## AuAg$_{9}$In$_{2}$ (Cmmm)
GGA-PBE results
longest Au–X distance (X = first-shell neighbor): 2.971 Å